Calculated properties

| Compound | Symmetry | System | Theory | Energy per atom referenced to the Immm-ordered phase with 43% unlike pairs [meV atom⁻¹] |
|---|---|---|---|---|
| Pb<sub>5</sub>Sn<sub>2</sub>Se<sub>7</sub> | Immm, No. 71 | ordering with Immm symmetry, 29% of pairs unlike | DFT (r2SCAN) | -0.166 |